DFT results

TiMnFe₄ intermetallic (P-6m2)
functional: MACE-MPA-0 (machine-learned potential)
frequency of the lowest Γ-point optical mode (negative values denote imaginary frequencies): 109.1 cm^-1

MoWGeSi₃ (Pm), biaxial ε_∥ = +1%, (001) plane
functional: PET-MAD-S 1.6 (machine-learned potential)
E(ε) − E(0): 3.695 meV atom⁻¹
average of the two in-plane principal stresses (tension taken as positive): 4.265 GPa

SiGeO₄ (Cmmm)
functional: PBE
formation energy: -1.99 eV per atom

YTaAg₃Ga₃ intermetallic (P-4m2), biaxial ε_∥ = +1%, (110) plane
functional: PET-OMAD-S (machine-learned potential)
volume per atom: 18.0 Å³ per atom